First-principles data

bare Mo(110), Mo atom (in ClMoO; bonded to O and Cl, and to 3 Mo of the surface) of reacted MoOCl4 (split into ClMoO (on Mo) and 3 × Cl (on Mo)), coverage 0.89 per nm² / RPBE ΔSCF on r2SCAN+rVV10 geometries (remark: its lab check passed, but had no case like this; other products may be lower; less sure for a transition metal in a compound) / binding energy E_b of the molybdenum 3d5/2 level with respect to the Fermi energy after calibration to one experimental line: 227.49 eV / Mo 3d5/2 binding energy shift relative to the substrate peak: -0.41 eV
atomic H on H-precovered Ru(0001) (10.1 H/nm²), periodic surface cell of 1.59 square nanometres / rev-vdW-DF2 (remark: this method missed its lab check on clean surfaces; the search may have missed a lower arrangement of the layer; the clean surface's cell may differ in width) / ΔΔE_ads vs. clean surface (positive = weaker binding): 0.08 eV
wurtzite GaN, (0001) film at +1% biaxial strain, single domain / DFT (r2SCAN) (remark: not checked against measurements) / elastic tensor component C11: 344 GPa / elastic tensor component C12: 117 GPa / elastic tensor component C13: 90 GPa / elastic tensor component C33: 379 GPa / elastic tensor component C44: 99 GPa
unsupported slab model of β-Ga2O3(001) built from 6 cation layers of the C2/m crystal, indexed on a 12.2 × 3.0 × 5.8 Å cell, 2×1 cell, with 2 × (O replaced by 2 F) on each face per 37 Å² cell / one-shot HSE06 on r2SCAN+rVV10 orbitals and geometries (remark: this method missed its lab check; the k-mesh can miss a band edge) / E_vac − E_VBM(bulk) averaged over both surfaces: 11.11 eV
Pca2₁ HfO2 with 9.38% Ce on the cation sites, zero stress, one Hf29Ce3O64 special quasirandom structure (SQS) / DFT (PBEsol) / a lattice parameter: 5.256 Å / cell parameter b: 5.059 Å / cell length c: 5.087 Å
HfO2(-111) (monoclinic, hydroxylated, 2.3 terminal OH nm⁻² + 2.3 bridging OH nm⁻²), surface O atom (bonded to 3 Hf, and to O of the adsorbate; 1.3 Å below the adsorbate-free surface's top heavy atom) beside adsorbed atomic O, surface coverage 0.76 nm⁻² / r2SCAN ΔSCF on r2SCAN+rVV10 geometries (remark: its lab check passed, but had no case like this) / initial-state part of BE(O 1s) − BE(substrate O 1s): 2.03 eV
N in place of one Nb atom 4.1 Å below the Si-terminated NbSi2(10-12) surface, N relaxes off the site / rev-vdW-DF2 (remark: this method missed its lab check on pure metals) / E_form(N_Nb) with respect to NH3(g) − 3/2 H2(g) and solid Nb: 4.96 eV
amorphous In-Ga-Zn oxide (In:Ga:Zn = 10:1:1), O atom (bonded to 3 In and 1 Zn; 3.84 Å from the defect) at an O vacancy (charge +2; the missing O was bonded to 4 In; nearest metals In at 2.1 Å, In at 2.4 Å, In at 2.6 Å, In at 2.6 Å and Zn at 3.4 Å) / DFT (r2SCAN) (remark: not checked against measurements; a learned potential made the glass; without the cell's charged background, about 0.2 eV higher per unit of positive charge; with the core hole its sign may differ) / initial-state ΔBE(O 1s) vs. the O mean in the defect-free film: 0.50 eV / defect-induced initial-state shift in the O 1s binding energy of the same atom: 0.14 eV
reactant complex of the gas-phase reaction Ru(chd)(CO)2 + Si(OH)3(Si(OH)3) → Ru(Si(OH)3)2(chd)(CO)2, singlet; second reactant: a molecular model of an oxygen vacancy, which is an Si-Si bond; surface modeled: silica; chd: 1,3-cyclohexadiene / PW6B95-D3(BJ)//ωB97X-D3(BJ) (remark: not checked against measurements) / enthalpy relative to the separated reactants at 298 K: -67.7 kJ mol⁻¹
amorphous SiO2 surface with an OH density of 4.1 nm⁻², reaction O-[C3H9Si]* + RuCpEt(CO)2 → O-Ru(C5H5)(CO)2* + [C3H9Si]Et (RuCpEt(CO)2 = dicarbonyl(cyclopentadienyl)(ethyl)ruthenium) at a full inhibitor layer of (dimethylamino)trimethylsilane (bound by SiMe3(NMe2) + H* → SiC3H9* + C2H7N; 2.8 per nm²), in-plane cell area 1.45 nm², pressure of the gas 10 Pa / transition-state theory on r2SCAN+rVV10 (remark: not checked against measurements; from a constrained structure, not a true saddle; one patch of a glass that a learned potential made; the final products' energy is unknown; the slab has a lower form; with estimated vibrations) / log10(net TOF / s⁻¹) at 150 °C, without competing reactions: -40.7 / log10(net TOF / s⁻¹) at 250 °C, without competing reactions: -33.2 / log10(net TOF / s⁻¹) at 350 °C, without competing reactions: -28.0
diamond cubic Si (Fd-3m, cubic), Zn_Si-Zn_Si complex, charge -1, spin 1/2, about C2h symmetry, nucleus: Si with 1 Zn at 2.33 Å and 3 Si at 2.33 to 2.36 Å, 4.02 Å from the atom with the most spin, mean of 2 alike / hybrid DFT (HSE06) (remark: probably depends on the cell's size; rough, as it's sensitive to the k-mesh; the isotropic part lacks core polarization) / ²⁹Si isotropic hyperfine coupling constant: 9.11 MHz / ²⁹Si anisotropic HFCC A_aniso (A∥ = A_iso + 2A_aniso): -0.79 MHz
K + Ta system (two neutral atoms in free space), lowest-energy electronic solution found, head-on encounter, energy as E_CM / scalar-relativistic PBE0 (remark: not checked against measurements; lacks spin-orbit coupling, which matters here) / classical turning point at 1 eV: 2.254 Å / classical turning point at 3 eV: 1.976 Å / classical turning point at 10 eV: 1.662 Å / classical turning point at 30 eV: 1.385 Å / classical turning point at 100 eV: 1.087 Å
titanium-doped tetragonal-phase ZrO2 (P42/nmc), doping level 6.25% of cation sites, in-plane cell vectors of the polar phase's (111) plane scaled by -2% biaxial strain, own orientation of lowest energy, one special quasi-random Zr30Ti2O64 cell / HSE06 on r2SCAN+rVV10 geometries (remark: not checked against measurements) / calculated energy gap (counting any defect levels): 5.12 eV
amorphous InGaZnO4 of low density (4.75 g/cm³), O atom (of a hydroxyl; neighbours Zn at 2.11 Å (which has 4 O), In at 2.24 Å (5 O), Zn at 2.25 Å (4 O); H at 0.975 Å; 0.98 Å from the defect) at interstitial H (charge +1; as a hydroxyl; nearest metals Zn at 2.4 Å, Zn at 2.4 Å, Ga at 2.7 Å, In at 2.9 Å and Zn at 3.4 Å) / r2SCAN with half a core hole (remark: such values missed their lab check; a learned potential made the glass) / oxygen K-edge absorption threshold shift ΔE relative to the same atom in the absence of the defect: 2.06 eV / ΔE_centroid (O K-edge XAS, relative to the same atom without the defect): 1.00 eV
CH3I(ads) → CH3(ads) + I(ads) on NiAl(110) with mixed Al/Ni termination / harmonic transition-state theory on optB88-vdW//rev-vdW-DF2 (remark: the same calculation in rev-vdW-DF2 missed its lab check on barriers) / log10 k_fwd (s⁻¹) at 200 °C: 8.8 / log10 k_fwd (s⁻¹) at 300 °C: 9.7 / log10 k_fwd (s⁻¹) at 400 °C: 10.3 / log10 of the site-normalized backward rate constant in s⁻¹ at unit coverages, 300 °C: 2.5 / log10 of the fraction of gas-phase collisions with the surface that lead to reaction at 300 °C: -1.2
FeB-type HfSi / r2SCAN + Boltzmann transport (remark: this method missed its lab check) / phonon-limited electrical resistivity along a at 295 K: 18.3 uOhm cm / b-axis phonon-limited resistivity at 295 K: 16.9 uOhm cm / phonon-limited electrical resistivity along c at 295 K: 18.3 uOhm cm / phonon-limited electrical resistivity at 295 K, averaged over directions: 17.8 uOhm cm
gas-phase reaction Hf(CH3O)3Cp + cyclo[NHSiH2NHSiH2] → Hf(cyclo[NSiH2NHSiH2])(CH3O)3 + CpH, second reactant: a molecular model of a silazane ring of two Si; surface modeled: silicon nitride / transition-state theory with Eckart tunneling on r2SCAN-D4//ωB97X-D3(BJ) (remark: not checked against measurements; a structure keeps a stray imaginary mode) / log10(k_∞/cm³ molecule⁻¹ s⁻¹) at 100 °C: -26.5 / log10(k_∞/cm³ molecule⁻¹ s⁻¹) at 200 °C: -24.3 / log10(k_∞/cm³ molecule⁻¹ s⁻¹) at 300 °C: -22.7 / log10(k_∞/cm³ molecule⁻¹ s⁻¹) at 400 °C: -21.6
amorphous In-Ga-Zn oxide (In:Ga:Zn = 1:1:4), O atom (bonded to 1 In and 3 Zn; 2.76 Å from the defect) at interstitial H (charge -1; as H on metal; nearest metals Zn at 1.7 Å, Zn at 1.7 Å, In at 2.8 Å, Ga at 3.0 Å and Zn at 3.4 Å) / DFT (r2SCAN) (remark: not checked against measurements; a learned potential made the glass; usually not the lowest form at this charge; without the cell's charged background, about 0.2 eV higher per unit of positive charge; with the core hole its sign may differ) / initial-state ΔBE(O 1s) vs. the O mean in the defect-free film: 0.21 eV / defect-induced initial-state shift in the O 1s binding energy of the same atom: -0.19 eV
interstitial H in amorphous In-Ga oxide (In:Ga = 2:1), 180-atom sample no. 6 / hybrid DFT (HSE06) (remark: a learned potential made the glass; the activation energy is too high, to judge by measurements) / long-range migration barrier from the lowest-energy site, charge state +1: 1.48 eV
sinoite (Si2N2O), V_O-C_N complex, charge 0, spin 1/2, about C1 symmetry, nucleus: O with 2 Si at 1.63 Å, 2.89 Å from the atom with the most spin / hybrid DFT (HSE06) / PAW-sphere p spin population of the atom: 0.011 electrons
BN (F-43m), vacancy of B, charge 0, spin 3/2, about Td symmetry, nucleus: B with 4 N at 1.56 Å, 3.85 Å from the atom with the most spin, mean of 12 alike / PBEsol on HSE06 geometries / ¹¹B Fermi contact term A_iso: 0.40 MHz / dipolar hyperfine coupling T of ¹¹B (A∥ = a_iso + 2T): 0.31 MHz / C_Q(¹¹B): -0.04 MHz / atomic spin population (Voronoi partitioning): 0.004 electrons
the reaction SiClOCH(CH2N(CH3)2)(CH3)* → SiOCH(CH2N(CH3)2)(CH3)* + Cl* on Ni-terminated δ-Ni2Si(100) (axes b < a < c) / harmonic transition-state theory on r2SCAN+rVV10//rev-vdW-DF2 (remark: the same calculation in rev-vdW-DF2 missed its lab check on barriers; the barrier may be far too high, as the path may not begin at the reactant's lowest pose) / log10 k_fwd (s⁻¹) at 200 °C: 8.4 / log10 k_fwd (s⁻¹) at 300 °C: 9.1 / log10 k_fwd (s⁻¹) at 400 °C: 9.7 / log10 of the site-normalized backward rate constant in s⁻¹ at unit coverages, 300 °C: 7.8
CH3NCCH2 on the mixed aluminum/scandium-terminated Al3Sc (111) surface / rev-vdW-DF2 (remark: this method missed its lab check) / adsorption energy (negative values indicate binding): -2.56 eV / ΔE_form with CH4, NH3 and H2 gases as the energy reference: 2.55 eV
thermal ALD of RhSi on Si-terminated MnP-type RhSi(011) (axes b < a < c) from Rh(C2H4)2Cp, then SiH4, then H2, doses: 10 Pa for 2 s then 100 Pa for 10 s then 100 Pa for 10 s, with 5 s purges / a mean-field microkinetic model on r2SCAN+rVV10//rev-vdW-DF2 (worse than guessing on published processes) (remark: this model missed its lab check; the model has no sink for the precursor's carbon, so any that stays limits growth) / lower bound of the atomic layer deposition temperature window, scanned over 50–400 °C: 375 °C